compound; space group; system; method; remark; result
Cu; Fm-3m; ordered alloy with Ga on 1 of 16 Cu sites, neutral Cu15Ga cell of symmetry Im-3m, in tension along [110], other stresses relaxed; DFT-r2SCAN; -; "volume change at 1% tensile strain 0.3 %; volume change at 2.5% tensile strain 0.7 %; volume change at 5% tensile strain 1.2 %; volume change at 6.2% tensile strain 1.3 %; volume change at 6.9% tensile strain 1.4 %; volume change at 7.5% tensile strain 1.4 %"
the reaction Al(CH3CH(CH2)CH3)Br2* → AlBr2* + CH3CH(CH2)CH3* on Al-terminated D023-ZrAl3(110); -; -; harmonic transition-state theory on RPBE//rev-vdW-DF2; -; "log10(kf/s⁻¹) at 200 °C 7.8; log10(kf/s⁻¹) at 300 °C 8.6; log10(kf/s⁻¹) at 400 °C 9.1; log10 kb (s⁻¹ per site, unit coverages) at 300 °C 8.4; log₁₀ of the surface reaction probability per collision from the gas phase at 300 °C -1.3"
baddeleyite-type HfO2; -; barium–hydrogen defect pair (Ba_Hf–H_i), charge 0, spin 1/2, about C1 symmetry, nucleus: Ba with 8 O at 2.39 to 3.22 Å and 1 H at 2.95 Å, part of the defect, 4.43 Å from the atom with the most spin; DD-PBE0 on HSE06 geometries; "this charge is never the stable one; the isotropic part lacks core polarization"; "isotropic ¹³⁷Ba hyperfine coupling a 85.9 MHz; anisotropic ¹³⁷Ba hyperfine parameter b (A∥ = a + 2b) 27.4 MHz"
gaseous MgCp2(OH2)⁺; -; doublet, cation of: aquabis(cyclopentadienyl)magnesium; ωB97X-D3(BJ); -; "Hirshfeld charge q(Mg) 0.51 e; least positive Hirshfeld charge on one cyclopentadienyl ligand -0.09 e; most positive Hirshfeld charge on one cyclopentadienyl ligand 0.34 e; Hirshfeld group charge of the coordinated H₂O 0.24 e; integrated spin density on the Mg atom (Hirshfeld partitioning) 0.02; lowest Hirshfeld spin population on one cyclopentadienyl ligand 0.15"
diamond cubic Si; Fd-3m; gold–selenium defect pair (Au_Si–Se_Si), charge 0, spin 1/2, about Cs symmetry, nucleus: Si with 3 Si at 2.32 to 2.33 Å and 1 Au at 2.35 Å, 2.35 Å from the atom with the most spin; DD-PBE0 on HSE06 geometries; sensitive to the k-mesh; spin density integrated over the atom's Voronoi cell 0.015 electrons
zirconium carbide ZrC; Fm-3m; interstitial tungsten (W_i) diffusion; DFT-r2SCAN; -; "net atomic charge of W from Bader analysis, lowest-energy state 1.14 e; magnetic moment of W in the lowest-energy state 0 Bohr magnetons; ground-state relaxation volume 28.7 Å³; closest W-C contact in the lowest-energy structure 1.98 angstrom; closest W-Zr contact in the lowest-energy structure 2.52 angstrom"
aqueous-phase intermediate of Si-O bond breaking in cluster SiH(GeH3)2-OH (SiGe model) by H2O, H3PO4-assisted; -; "3 further explicit waters, etchant at 1 mol/L, associative path; at this point: adduct"; B3LYP-D4/C-PCM; -; silicon–oxygen separation along the bond to the leaving group 2.094 angstrom
MoO(OH)3Cl + H2O → MoO(OH)4 + HCl (gas-phase protonolysis); -; -; transition-state theory with Eckart tunneling on r2SCAN-D4//ωB97X-D3(BJ); the same calculation in ωB97M-V missed its lab check on rates; "common logarithm of the high-pressure limiting rate coefficient in cm³ molecule⁻¹ s⁻¹ at 100 °C -14.1; common logarithm of the high-pressure limiting rate coefficient in cm³ molecule⁻¹ s⁻¹ at 200 °C -13.6; common logarithm of the high-pressure limiting rate coefficient in cm³ molecule⁻¹ s⁻¹ at 300 °C -13.5; common logarithm of the high-pressure limiting rate coefficient in cm³ molecule⁻¹ s⁻¹ at 400 °C -13.5"